With HSE06@PBE, we obtain for the (0001) facet of alpha-Al2O3 (R-3c, no. 167) (6.6 Å film) a computed lowest direct band-gap energy E_dir of 6.586 eV. Measurements on bulk Al2O3 (α (corundum), R-3c) find a band gap of 9.0 eV (approximate value).
With PET-OMat-S (machine-learned potential), we obtain for TiCdPAs (R3m, no. 160) a Hill shear modulus of 8.82 GPa, a Young's modulus E in the Hill approximation of 25.07 GPa, an elastic constant C11 of 84.85 GPa, an elastic constant C12 of 65.23 GPa, an elastic constant C13 of 37.68 GPa and an elastic constant C33 of 54.89 GPa.
Calculations on an antimony-for-silicon substitution (SbSi) in beta-Si3N4 (P63/m, no. 176) (1 in 12) with HSE06 yield a computed largest gap near E_F of 2.790 eV and a computed energy gap between occupied and unoccupied states of 0.000 eV. Experiment gives undoped Si3N4 (amorphous) a band gap of 5.0 eV (stoichiometric).
Calculations on ordered Sn0.5Ge0.5Se (Cm, no. 8) with PBEsol yield an atomic volume of 24.0 Å^3/atom.